Simulation summary

formula, symmetry, system, method, remark, result
NbTa2N3, "Cm, #8", -2.4% biaxial strain parallel to (001), PBE, doubtful, density of states within about 0.2 eV of the Fermi energy 0.051 states/eV per atom
SnKP, "P63mc, #186", -, PBEsol, doubtful, "mean electronic dielectric constant ε_∞ 9.210; n_avg (long-wavelength limit, mean over directions) 3.035"